Calculated properties

| crystal | system | functional | remark | lowest single-hop migration barrier [eV] | transition-state solution energy for the easiest hop, relative to bulk rhenium [eV] |
|---|---|---|---|---|---|
| Re interstitial in a-TiB2 | largest-void insertion with ionic relaxation, mean of the per-site values | r2SCAN | this method missed its lab check; a learned potential made the glass; the glass settled further at some sites; single hops understate the barrier to diffusion | 2.33 | 1.95 |